First-principles data

When the reaction O-H* + Hf(NMe2)4 → O-Hf(NMe2)3* + HNMe2 (Hf(NMe2)4 = tetrakis(dimethylamido)hafnium) at a full inhibitor layer of CF3COOH (bound by CF3COOH + OH* → C2O2F3* + H2O; 4.2 per nm²), less one molecule per cell, on amorphous HfO$_2$ surface bearing 6.7 OH groups per nm² (supercell area of 1.19 nm²) is calculated with rev-vdW-DF2//r2SCAN+rVV10 (remark: not checked against measurements; from a constrained structure, not a true saddle; one patch of a glass that a learned potential made), the E$_{TS}$ relative to the separated reactants is -0.06 eV, the surface reaction barrier starting from the adsorbed state is 0.65 eV and the E$_{TS}$(inhibited) − E$_{TS}$(uninhibited), each at its best site is 1.61 eV.
We ran r2SCAN+rVV10//rev-vdW-DF2 on Mo(C$_6$H$_6$)(CO)(ads) → Mo(C$_6$H$_6$)(ads) + CO(ads) on Mo(110) (remark: this method puts whole depositions too far uphill; close to its periodic image, so may depend on the cell's size) and found that its ΔE$_r$ (each adsorbed species calculated separately) is 0.64 eV.